Calculated properties

Task: estimate the PBE0 result for ZnMg3Te4 (P-43m, cubic).
Answer: theoretical smallest direct gap 3.369 eV

Q: What does HSE06 give for SiSSe (Cc, monoclinic)?
A: The theoretical smallest direct gap is 3.898 eV.

Task: estimate the LDA result for CuPt-ordered AlGaAs2 (biaxial ε_∥ = +1.5%, (0001) plane).
Answer: theoretical smallest direct gap 0.401 eV

Q: What does DD-r2SCANH give for RhGaLi2O4 (P2/m, monoclinic)?
A: The theoretical smallest direct gap is 4.270 eV.

Task: estimate the LAK result for Sn3Pb3S2Se4 (P-3m1, trigonal).
Answer: theoretical smallest direct gap 0.284 eV

Task: estimate the HSE06 result for Zn4PbTe5 (Imm2, orthorhombic).
Answer: theoretical smallest direct gap 2.204 eV

Task: estimate the r2SCAN result for Pb3CdS2Se2 (Pmm2, orthorhombic).
Answer: theoretical smallest direct gap 0.496 eV

Task: estimate the TPSSh result for TiCaF6 (Fm-3m, cubic).
Answer: theoretical smallest direct gap 6.188 eV